Calculated properties

Task: estimate the r²SCAN+rVV10 result for AlN (wurtzite), Ca content 8.33% and Hf content 8.33% of cation sites (fully relaxed Al40Ca4Hf4N48 supercell, one special quasi-random structure).
Answer: CN_eff(N) 3.7 and d_mean(N), bond length 1.917 Å

Q: What does r²SCAN+rVV10 give for wurtzite-structure Al0.75Sc0.25N with 8.33% of its cation sites occupied by Ga ((0001) thin film under 0% biaxial strain, one quasirandom Al32Sc12Ga4N48 supercell)?
A: The CN_eff(N) is 3.8 and the d_mean(N), bond length is 1.934 Å.

Q: What does r²SCAN+rVV10 give for Zn/Ta co-doped rocksalt AlN with 4.17% Zn and 2.08% Ta on the cation sites (fully relaxed Al45Zn2TaN48 supercell, one special quasi-random structure)?
A: The CN_eff(N) is 5.9 and the d_mean(N), bond length is 2.027 Å.

Task: estimate the r²SCAN+rVV10 result for zinc-blende-type AlN alloyed with B and Y at cation fractions of 16.7% and 16.7%, respectively (fully relaxed Al32B8Y8N48 supercell, one special quasi-random structure).
Answer: CN_eff(N) 2.7 and d_mean(N), bond length 1.758 Å

Q: What does r²SCAN+rVV10 give for zinc blende Al0.67Sc0.33N with La on 4.17% of the cation sites (stress-free, one quasi-random Al30Sc16La2N48 cell)?
A: The CN_eff(N) is 3.7 and the d_mean(N), bond length is 1.961 Å.

Q: What does r²SCAN+rVV10 give for B1-phase Al0.75Sc0.25N with Ga occupying 50% of cation sites (fully relaxed Ga24Sc12Al12N48 supercell, one special quasi-random structure)?
A: The CN_eff(N) is 5.9 and the d_mean(N), bond length is 2.117 Å.

Q: What does r²SCAN+rVV10 give for GaN (wurtzite), Zn content 16.7% and Hf content 16.7% of cation sites ((0001) thin film under -2% biaxial strain, one quasirandom Ga32Zn8Hf8N48 supercell)?
A: The CN_eff(N) is 3.9 and the d_mean(N), bond length is 1.963 Å.

Q: What does r²SCAN+rVV10 give for sphalerite-structure Al0.83Sc0.17N:La (4.17 at.% of cations) (fully relaxed Al38Sc8La2N48 supercell, one special quasi-random structure)?
A: The CN_eff(N) is 3.8 and the d_mean(N), bond length is 1.929 Å.

Q: What does r²SCAN+rVV10 give for Al0.67Sc0.33N, layered hexagonal, buckling suppressed by constraint, B dopant on 16.7% of cation sites (film constrained in plane to the (0001) net of the wurtzite phase, equibiaxial strain -3%, alloy modeled by one Al24Sc16B8N48 SQS)?
A: The CN_eff(N) is 2.5 and the d_mean(N), bond length is 1.722 Å.

Task: estimate the r²SCAN+rVV10 result for layered hexagonal AlN co-doped with 4.17 cat% Mg and 4.17 cat% Sn, held flat (fully relaxed Al44Mg2Sn2N48 supercell, one special quasi-random structure).
Answer: CN_eff(N) 4.6 and d_mean(N), bond length 1.957 Å

Task: estimate the r²SCAN+rVV10 result for Al0.75Sc0.25N in the flat-layer P6_3/mmc-type hexagonal structure (planarity imposed), cation sites 18.8% occupied by Ti and 6.25% vacant for charge neutrality (fully relaxed Al24Sc12Ti9N48 supercell, one special quasi-random structure).
Answer: CN_eff(N) 4.2 and d_mean(N), bond length 1.997 Å

Task: estimate the r²SCAN+rVV10 result for layered hexagonal GaN co-doped with 25 cat% Ca and 25 cat% Ti, held flat (fully relaxed Ga24Ca12Ti12N48 supercell, one special quasi-random structure).
Answer: CN_eff(N) 3.6 and d_mean(N), bond length 2.019 Å